The Mössbauer hyperfine parameters of 193Ir in monoclinic Ir8Rh2Co (C2/m, #12) was studied in r2SCAN, where its average Mössbauer isomer shift (IS) referenced to iridium metal equals 0.32 mm/s.